monoclinic Ba2ZnNAs [P21/m, no. 11], (010) slab, 8.3 Å film by HSE06 -> E_surf 0.72 J/m^2
rhombohedral MgYSc2Zn4 [R-3m, no. 166], (10-10) slab, 6.8 Å film by r²SCAN -> E_surf 1.37 J/m^2
tetragonal SrScP [P4/nmm, no. 129], (100) slab, 16.6 Å film by PBEsol -> E_surf 0.88 J/m^2
orthorhombic Ba2IrPdIn4 [Amm2, no. 38], (010) slab, 6.8 Å film by r²SCAN -> E_surf 0.84 J/m^2
monoclinic Ti5O2 [C2/c, no. 15], (001) slab, 8.0 Å film by r2SCAN+rVV10 (remark: doubtful: it includes the strain energy of another functional's geometry) -> E_surf 2.46 J/m^2
C14 Mg2Lu [P63/mmc], (10-10) surface, 5.1 Å film by PBEsol -> E_surf 0.97 J/m^2
tetragonal NbAu4 [I4/m, no. 87], (101) slab, 10.5 Å film by WC (remark: doubtful: it includes the strain energy of another functional's geometry) -> E_surf 1.78 J/m^2
orthorhombic Pd2PtGe2 [Cmc21, no. 36], (010) slab, 13.6 Å film by rev-vdW-DF2 (remark: doubtful: it includes the strain energy of another functional's geometry) -> E_surf 1.19 J/m^2
hexagonal Zr3Co2Cu3 [P-62m, no. 189], (10-10) slab, 5.7 Å film by LDA (remark: doubtful: it includes the strain energy of another functional's geometry) -> E_surf 2.50 J/m^2
hexagonal Sc4InC2S [P-6m2, no. 187], (11-20) slab, 5.0 Å film by HSE06 (remark: doubtful: it includes the strain energy of another functional's geometry) -> E_surf 1.73 J/m^2
orthorhombic Nb2Sn3 [Cmce, no. 64], (001) slab, 10.6 Å film by PET-MAD-S 1.6 (machine-learned potential) -> E_surf 1.57 J/m^2
tetragonal RhCoNiAl3 [P4mm, no. 99], (110) slab, 8.2 Å film by r²SCAN (remark: doubtful: it includes the strain energy of another functional's geometry) -> E_surf 1.99 J/m^2
monoclinic BeP2 [C2/c, no. 15], (001) slab, 3.7 Å film by PBEsol -> E_surf 1.46 J/m^2
orthorhombic ordered HfZr0.5Ti0.5N [Amm2, no. 38], (010) slab, 11.2 Å film by MACE-MPA-0 (machine-learned potential) -> E_surf 2.03 J/m^2
Sc2RuGeSi [C2/m], (010) surface, 6.1 Å film by PBEsol -> E_surf 2.10 J/m^2
CdHg2Se2Te [Cmc21], (100) surface, 19.8 Å film by HISS (remark: doubtful: it includes the strain energy of another functional's geometry) -> E_surf 0.16 J/m^2
orthorhombic VMo11 [Immm, no. 71], (001) slab, 6.6 Å film by r²SCAN -> E_surf 3.09 J/m^2
tetragonal MgPt2Al [I4/mmm, no. 139], (100) slab, 6.1 Å film by HSE03+SOC (remark: doubtful: it includes the strain energy of another functional's geometry) -> E_surf 1.57 J/m^2
monoclinic Cu2GeO3 [Cc, no. 9], (010) slab, 15.9 Å film by r²SCAN (remark: doubtful: the cells may differ in a second way, such as a distortion that only some of them made, so their differences needn't come from the stated change) -> E_surf 0.67 J/m^2
AgCd2AlSe4 [I-42m], (100) surface, 9.0 Å film by r²SCAN -> E_surf 0.59 J/m^2
CoAu2CuSn4 [P3m1], (11-20) surface, 10.3 Å film by r²SCAN -> E_surf 0.94 J/m^2
orthorhombic GaNbO4 [Pnc2, no. 30], (010) slab, 9.3 Å film by HSE06 -> E_surf 1.32 J/m^2
tetragonal Ta4MoCr [P4/mmm, no. 123], (110) slab, 4.5 Å film by r2SCAN+rVV10 -> E_surf 3.08 J/m^2
Zr3PdAu2Zn3 [P-62m], (10-10) surface, 12.9 Å film by HSE06 (remark: doubtful: it includes the strain energy of another functional's geometry) -> E_surf 1.91 J/m^2